* H1 Se2 V1 (R3m, rhombohedral), two-dimensional crystal, layer count 5: rVV10 (remark: doubtful) electron affinity 4.63 eV
* (0 1 0) Cd1 Mg1 S2 surface (Pna21, orthorhombic), film thickness 4.1 Å: EV93 electron affinity 2.96 eV
* (0 1 0) Ga4 P3 Sb1 surface (Cm, monoclinic), film thickness 5.9 Å: AM05 electron affinity 4.71 eV
* (1 0 0) gamma-tellurium dioxide surface, film thickness 8.6 Å: SG4 electron affinity 3.88 eV
* Gd2CuO4 (I4/mmm), (100) surface, 3.9 Å film: r2SCAN+SOC electron affinity 4.91 eV
* (11-20) Gd1 O2 Rb1 surface (R-3m, rhombohedral), film thickness 7.0 Å: DFT (PBEsol) electron affinity 1.24 eV
* (1 1 0) Cs2 Te3 surface (Cmc21, orthorhombic), film thickness 20.6 Å: HSE06@PBE electron affinity 3.11 eV
* Ca1 Cl4 Mn1, Cr-on-Mn substitution (CrMn) in a sheet, 1-in-6 replacement: HISS electron affinity 3.05 eV
* ScPS4 (P-1), sheet, 2 layers: HISS electron affinity 4.12 eV
* (0 0 1) Ca2 Mo1 N3 surface (P-1, triclinic), film thickness 11.8 Å: MVS electron affinity 2.63 eV
* (0 1 0) H1 O1 S1 Y1 surface (P21/m, monoclinic), film thickness 9.7 Å: r2SCAN meta-GGA electron affinity 1.89 eV
* (1 0 0) Ca1 Mg1 P4 Si2 surface (I-4, tetragonal), film thickness 15.8 Å: TASK electron affinity 4.32 eV
* (0 0 1) ullmannite-type IrSbS surface, film thickness 12.1 Å: HISS electron affinity 4.26 eV
* (1 1 0) Li1 Na1 Se2 Zn1 surface (C2/m, monoclinic), film thickness 3.8 Å: HSE06 hybrid DFT electron affinity 2.27 eV
* (0 0 1) K1 Na1 O2 Zn1 surface (C2/c, monoclinic), film thickness 8.9 Å: DFT (PBEsol) electron affinity 1.97 eV
* (1 1 0) Bi2 Mg2 Sr1 surface (C2/m, monoclinic), film thickness 9.0 Å: HSE06 hybrid DFT electron affinity 3.43 eV
* (11-20) Al1 Ga4 N2 P3 surface (R3m, rhombohedral), film thickness 3.6 Å: HSE06 hybrid DFT electron affinity 3.09 eV
* MgBeSe2 (P3m1), (11-20) surface, 11.6 Å film: DFT-LDA electron affinity 3.17 eV
* I6 In2 Zr1 (R-3, rhombohedral), two-dimensional crystal, layer count 4: DFT-LDA electron affinity 4.31 eV
* Mo2 S3 Se3 Ti1 (Cm, monoclinic), two-dimensional crystal, layer count 2: rMS-RPBEl (remark: doubtful) electron affinity 5.41 eV
* CsMgTlCl6 (P312), (11-20) surface, 13.3 Å film: DFT-LDA electron affinity 5.35 eV
* (0 1 0) As1 Ga4 N2 P1 surface (Cm, monoclinic), film thickness 7.1 Å: r2SCAN+D4 electron affinity 4.21 eV
* lithium cadmium borate (LiCdBO3) (P-1, triclinic), (0 0 1) surface, film thickness 5.5 Å: rVV10 electron affinity 3.28 eV
* (1 1 0) Ba1 Ge1 P2 surface (I-42d, tetragonal), film thickness 20.3 Å: DFT (PBEsol) electron affinity 3.14 eV
* O6 Pt2 Sn1 (C2/m, monoclinic), two-dimensional crystal, layer count 2: HSE06+D3 electron affinity 4.91 eV
* (11-20) Cd1 Ga1 Sb1 Te1 surface (R3m, rhombohedral), film thickness 4.4 Å: r2SCAN+D3(BJ) electron affinity 3.56 eV
* CaMnF6 (C2/m), (100) surface, 3.9 Å film: optPBE-vdW electron affinity 5.80 eV
* magnesium sesquicarbide (Mg2C3) (C2/m, monoclinic), (0 1 0) surface, film thickness 7.0 Å: DFT-LDA electron affinity 2.91 eV
* AuAlS2 (P2/c), (110) surface, 6.3 Å film: HSE06 hybrid DFT electron affinity 3.81 eV
* Bi2SSeI2 (Pm), sheet, 3 layers: HSEsol (remark: doubtful) electron affinity 4.49 eV
* InAlS2 (Ima2), (010) surface, 18.0 Å film: r2SCAN meta-GGA electron affinity 3.60 eV
* Rb4SSe (R-3m), (11-20) surface, 8.3 Å film: DFT (PBEsol) electron affinity 1.83 eV